{"formula": "ordered Cd0.5Zn0.5S", "sg": "P3m1, trigonal", "case": "biaxial ε∥ = -1%, (0001) plane", "xc": "r²SCAN", "cell volume per atom [Å³/atom]": 22.1}
{"formula": "TiPdPtTe3Se3", "sg": "R3, rhombohedral", "xc": "r²SCAN", "calculated band gap Eg [eV]": 0.26}
{"formula": "Li2SnO3", "sg": "Cmmm, orthorhombic", "case": "uniaxial strain ε = -1.2% along [100]", "xc": "PET-OMat-S (machine-learned potential)", "remark": "without LO-TO splitting", "highest optical phonon frequency at Γ [1/cm]": 617}
{"formula": "TiNbGa2As2", "sg": "P4mm, tetragonal", "case": "same cell size and shape as TiNbSi2As2", "xc": "SevenNet-0 (machine-learned potential)", "remark": "without LO-TO splitting", "highest optical phonon frequency at Γ [1/cm]": 279}
{"formula": "Ca2LaBiO6", "sg": "C2/m", "xc": "GGA-PBEsol", "bulk modulus [GPa]": 121}
{"formula": "HfV2Al3In", "sg": "Fmm2, orthorhombic", "xc": "GGA-PBEsol", "speed of sound (longitudinal, polycrystalline) [km s⁻¹]": 5.914, "vt (polycrystal) [km s⁻¹]": 3.456, "Debye temperature derived from elastic moduli [K]": 451.1}
{"formula": "BaRuCdH6", "sg": "Cm, monoclinic", "xc": "PBEsol+DMFT", "max. long-lived d moment (PM state) [μ_B]": 0.000, "maximum instantaneous local moment of a d shell [μ_B]": 1.238}
{"formula": "Ti3ReNi2", "sg": "P4/mmm", "xc": "vdW-DF-cx", "lowest zone-center optical phonon frequency (negative if imaginary) [1/cm]": 99.14}
{"formula": "ordered Hf0.75Zr0.25N", "sg": "Pmm2, orthorhombic", "xc": "r²SCAN", "cell volume per atom [Å³/atom]": 11.7}
{"formula": "Ti2N2O", "sg": "I4/mmm, tetragonal", "xc": "GGA-PBEsol", "remark": "doubtful", "electron band mass [m_e]": 0.23}
{"formula": "BaPdAlIn", "sg": "R3m", "xc": "GGA-PBEsol", "lowest zone-center optical phonon frequency (negative if imaginary) [1/cm]": 71.55}
{"formula": "ordered ZnTe0.2Se0.8", "sg": "Immm, orthorhombic", "xc": "r²SCAN", "cell volume per atom [Å³/atom]": 19.8}
{"formula": "HfZr2S2Se4", "sg": "P3m1, trigonal", "case": "biaxial ε∥ = +0.75%, (0001) plane", "xc": "PBE0", "calculated band gap Eg [eV]": 1.74}
{"formula": "Pb6STe5", "sg": "P-3m1, trigonal", "xc": "MACE-MPA-0 (machine-learned potential)", "cell volume per atom [Å³/atom]": 34.0}
{"formula": "BaGaSi", "sg": "P-6m2, hexagonal", "case": "same cell size and shape as BaCuSi", "xc": "HSE12", "electronic density of states near the Fermi level (within about 0.2 eV) [states/eV per atom]": 0.320, "average electron speed at the Fermi level [10⁵ m/s]": 6.478}
{"formula": "W2Mo2SSe7", "sg": "P3m1, trigonal", "xc": "vdW-DF-cx", "remark": "doubtful: it includes the strain energy of another functional's geometry", "E_form [eV atom⁻¹]": -0.68}